Computed values

Within r²SCAN, a (100)-oriented surface of Ti₃ZrN [Pm3̄m] is found to have a surface energy γ of 1.67 J m⁻².

Al₄RhBa [Pmma] was studied in r2SCAN, from the Fermi surface, where its average plasma frequency ω_p equals 3.43 eV.

Within r²SCAN, InHf₂ [I4/mcm] is found to have a volume per atom of 22.3 Å^3/atom.

Fe₂Ba₂Ge₂N [C2/m] was studied in r²SCAN, where its ρ_calc equals 5.78 g/cm3, its E_hull (compound itself excluded from the hull) equals 7 meV/atom, its E_coh per atom equals 4.22 eV atom⁻¹ and its Fermi-level density of states equals 0.40 per eV per atom.

La₅O₂NS₄ [C2/m] was studied in HSE, where its theoretical bandgap energy equals 2.27 eV.

Within r²SCAN, ZnBa₂O₃ [C2/c] is found to have an ε_STH − ε_VBM of 0.92 eV and a self-trapping energy of the hole polaron of 0.38 eV.

Within r²SCAN, Sn₂Te₅ [C2/m] is found to have a net magnetic moment μ of 0.00 μB per atom.

Within r2SCAN+rVV10, Pt₄SrAs₆ [C2/c] is found to have an incompressibility of 132 GPa.

Within r2SCAN+U, W₂MgO₆ [Pmn2₁] is found to have a surface oxygen vacancy formation energy of 4.27 eV.

A (112)-oriented surface of Pd₆FeMn [P4/mmm] was studied in r²SCAN, where its E_ads(H) from r2SCAN equals -0.52 eV, its ΔE_CO* (r2SCAN) equals -1.615 eV and its difference in adsorption energy (H minus CO) at the r2SCAN level equals 1.09 eV.

AlScY [P6₃/mmc] was studied in r²SCAN, where its ρ_calc equals 3.70 g/cm3, its E_hull (compound itself excluded from the hull) equals 21 meV/atom, its E_coh per atom equals 4.25 eV atom⁻¹ and its Fermi-level density of states equals 0.98 per eV per atom.

Within r²SCAN, a (100)-oriented surface of HfCa₁₆Ge₁₅N₃₂ [I4̄] (remark: perhaps lowered by a distortion) is found to have a surface energy γ of 2.33 J m⁻².

Within r2SCAN+rVV10, Cu2GaBSe4 [I-4] is found to have a volume per atom of 19.1 Å^3/atom.

Within r²SCAN, V₃Sb₄ [C2/m] is found to have a volume per atom of 22.6 Å^3/atom.

A (010)-oriented surface of Ru₃Ba₄O₁₀ [Cmce] was studied in r²SCAN, where its adsorption energy of intact H₂ (r²SCAN) equals -0.10 eV.

Within r²SCAN, La3IrCd3 [Fd-3m] is found to have a net magnetic moment μ of 0.00 μB per atom.

Al₂Pd₃ [I4/mmm] was studied in r²SCAN, where its net magnetic moment μ equals 0.00 μB per atom.

The (110) surface of spinel MgSc2Se4 [Fd-3m] was studied in r²SCAN, where its adsorption energy of intact H₂ (r²SCAN) equals -0.19 eV.

OsRe [P6̄m2] was studied in r²SCAN, where its net magnetic moment μ equals 0.00 μB per atom.

Within r²SCAN, a neutral vacancy on the N sublattice in Ca₅Si₂N₆ [C2/m] (μ_N at the N-rich limit) is found to have a defect formation energy of 3.98 eV.

Co₃Ti₅ [P4/mmm] was studied in r²SCAN, where its net magnetic moment μ equals 0.24 μB per atom.

Within r²SCAN, AlCuPd₄ [C2/m] is found to have a theoretical bandgap energy of 0.00 eV.

ABW-type AlRbSiO₄ was studied in DD-RSH-CAM with spin-orbit coupling, where its theoretical bandgap energy equals 9.18 eV.

Within r²SCAN, a (001)-oriented surface of Ir₄Ni₃Ta [I4/mmm] is found to have a surface energy γ of 2.49 J m⁻².